Calculated properties

formula; symmetry; system; functional; remark; result
NaSnN; P63mc; (10-10) surface; r2SCAN+rVV10; -; E_vac − E_VBM 3.5 eV
MnP-type RhSb; -; -; r2SCAN; -; net magnetization 0.0 Bohr magnetons per atom
NiCuZn2; P4/mmm, #123; -; r2SCAN; -; net magnetization 0.0 Bohr magnetons per atom
Ag2HgSiSe4; I-42m, #121; -; DD-RSH-CAM with spin-orbit coupling; -; calculated band gap 1.1 eV
koutekite (Cu5As2); -; (110) surface plane; RPBE; -; RPBE E_ads(H2O, molecular) -0.25 eV
LaYMg6; R-3m; (01-18) surface; RPBE; -; DFT-RPBE adsorption energy E_ads of O -2.33 eV
MgXe7I8F56; C2/m, #12; -; r2SCAN+rVV10; -; net magnetization 0.0 Bohr magnetons per atom
Mo5GeB2; I4/mcm; (001) surface; PET-MAD, on structures that it relaxed and DFT didn't; on the Mo side of (001), with the saddle 2.06 eV below the gas; activation energy for dissociative chemisorption of CO(g) (ML potential energies and geometries) 0.00 eV
Mo3Zn3N; Fd-3m, #227; (331) surface plane; r2SCAN; -; γ_surf 2.3 J/m²
Hf2SiAs2Te; P-4m2; (001) surface, slab: large; RPBE; -; "DFT-RPBE adsorption energy E_ads of H -0.07 eV; energy of adsorption of CO (GGA-RPBE) -0.48 eV; ΔE_H* − ΔE_CO* from RPBE 0.41 eV"
Ag2BeGeS4; I-42m, #121; -; HSE06; -; calculated band gap 1.9 eV
Gd3CoAl3Si2; P-62m, #189; -; r2SCAN; -; net magnetization 0.0 Bohr magnetons per atom